Calculated properties

[DFT (PBEsol)] BaAl4 [I4/mmm, No. 139]: density of electronic states g(E) within roughly 0.4 eV on either side of the Fermi level = 0.287 states/eV per atom
[AM05] Ru2CoNiSi8 [C2/m, No. 12]: density of electronic states g(E) within roughly 0.4 eV on either side of the Fermi level = 0.231 states/eV per atom
[DFT (LDA)] TaMoC2 [P-6m2], N substituting for C, 1 in 24: density of electronic states g(E) within roughly 0.4 eV on either side of the Fermi level = 0.475 states/eV per atom
[DFT (LDA)] SbI4 [Imma, No. 74], germanium atom occupying an antimony lattice site, sublattice concentration 1/6: density of electronic states g(E) within roughly 0.4 eV on either side of the Fermi level = 0.695 states/eV per atom